Computed values

With SevenNet-0 (machine-learned potential), we obtain for La2FeAlO6 [Fm-3m] (at 2.5 GPa) an atomic volume of 11.5 A^3/atom.